compound & space group & functional & formation energy [eV/atom] \\
\hline
Y₃NbO₇ & C222₁, orthorhombic & DFT-r2SCAN & -3.64 \\